Computed values

At the r2SCAN level, rhombohedral molybdenum manganese silicide (Mo₂Mn₃Si) [R3̄m] shows a plasma frequency of 2.07 eV, a rms Fermi velocity of 1.88 ×10⁵ m/s, a resistivity times mean free path of 23.2 ×10⁻¹⁶ Ω m², a lowest plasma frequency of 2.01 eV, a highest plasma frequency of 2.10 eV and a resistivity times mean free path along best axis of 23.1 ×10⁻¹⁶ Ω m². According to r2SCAN, hexagonal Zr-Rh-Au compound Zr₃Rh₂Au₃ [P6̄2m] has a plasma frequency of 3.49 eV, a rms Fermi velocity of 3.86 ×10⁵ m/s, a resistivity times mean free path of 16.5 ×10⁻¹⁶ Ω m², a lowest plasma frequency of 2.89 eV, a highest plasma frequency of 4.46 eV and a resistivity times mean free path along best axis of 11.6 ×10⁻¹⁶ Ω m². At the r2SCAN level, orthorhombic strontium silver aluminum sulfide (SrAg₂AlS₄) [I222] shows a plasma frequency of 2.08 eV, a rms Fermi velocity of 3.09 ×10⁵ m/s, a resistivity times mean free path of 39.7 ×10⁻¹⁶ Ω m², a lowest plasma frequency of 1.88 eV, a highest plasma frequency of 2.34 eV and a resistivity times mean free path along best axis of 32.0 ×10⁻¹⁶ Ω m². At the r2SCAN level, Sc6BS5 [C2/m] shows a plasma frequency of 4.21 eV, a rms Fermi velocity of 5.57 ×10⁵ m/s, a resistivity times mean free path of 15.9 ×10⁻¹⁶ Ω m², a lowest plasma frequency of 4.10 eV, a highest plasma frequency of 4.33 eV and a resistivity times mean free path along best axis of 14.8 ×10⁻¹⁶ Ω m². At the r2SCAN level, Sc4W2Ga3C3 [C2/c] shows a plasma frequency of 3.10 eV, a rms Fermi velocity of 3.98 ×10⁵ m/s, a resistivity times mean free path of 21.5 ×10⁻¹⁶ Ω m², a lowest plasma frequency of 1.79 eV, a highest plasma frequency of 3.59 eV and a resistivity times mean free path along best axis of 16.6 ×10⁻¹⁶ Ω m². According to r2SCAN, monoclinic Zn-In-Bi compound ZnIn₆Bi [C2/m] has a plasma frequency of 7.35 eV, a rms Fermi velocity of 11.2 ×10⁵ m/s, a resistivity times mean free path of 10.8 ×10⁻¹⁶ Ω m², a lowest plasma frequency of 6.81 eV, a highest plasma frequency of 7.64 eV and a resistivity times mean free path along best axis of 9.89 ×10⁻¹⁶ Ω m². According to r2SCAN, orthorhombic Hf₂ZrRhAu₂Al₃ [Amm2] has a plasma frequency of 2.94 eV, a rms Fermi velocity of 3.92 ×10⁵ m/s, a resistivity times mean free path of 24.9 ×10⁻¹⁶ Ω m², a lowest plasma frequency of 2.15 eV, a highest plasma frequency of 4.04 eV and a resistivity times mean free path along best axis of 12.4 ×10⁻¹⁶ Ω m². At the r2SCAN level, tetragonal Ba-Pt-In-Sn compound BaPtIn₂Sn [I4mm] shows a plasma frequency of 4.89 eV, a rms Fermi velocity of 7.61 ×10⁵ m/s, a resistivity times mean free path of 16.1 ×10⁻¹⁶ Ω m², a lowest plasma frequency of 4.68 eV, a highest plasma frequency of 4.99 eV and a resistivity times mean free path along best axis of 15.0 ×10⁻¹⁶ Ω m². According to r2SCAN, Sc2VB6 [P6/mmm] has a plasma frequency of 3.76 eV, a rms Fermi velocity of 5.50 ×10⁵ m/s, a resistivity times mean free path of 19.9 ×10⁻¹⁶ Ω m², a lowest plasma frequency of 3.44 eV, a highest plasma frequency of 3.91 eV and a resistivity times mean free path along best axis of 18.0 ×10⁻¹⁶ Ω m². At the r2SCAN level, monoclinic titanium chromium zinc carbide (Ti₄Cr₂Zn₃C₃) [C2/c] shows a plasma frequency of 1.50 eV, a rms Fermi velocity of 1.68 ×10⁵ m/s, a resistivity times mean free path of 43.2 ×10⁻¹⁶ Ω m², a lowest plasma frequency of 0.96 eV, a highest plasma frequency of 1.71 eV and a resistivity times mean free path along best axis of 36.2 ×10⁻¹⁶ Ω m². At the r2SCAN level, orthorhombic scandium gold germanide (ScAu₂Ge) [Cmcm] shows a plasma frequency of 3.66 eV, a rms Fermi velocity of 5.08 ×10⁵ m/s, a resistivity times mean free path of 19.8 ×10⁻¹⁶ Ω m², a lowest plasma frequency of 2.85 eV, a highest plasma frequency of 4.72 eV and a resistivity times mean free path along best axis of 12.9 ×10⁻¹⁶ Ω m². At the r2SCAN level, Ba2Au6InGa [C2/m] shows a plasma frequency of 3.38 eV, a rms Fermi velocity of 5.68 ×10⁵ m/s, a resistivity times mean free path of 25.9 ×10⁻¹⁶ Ω m², a lowest plasma frequency of 2.80 eV, a highest plasma frequency of 3.66 eV and a resistivity times mean free path along best axis of 22.7 ×10⁻¹⁶ Ω m².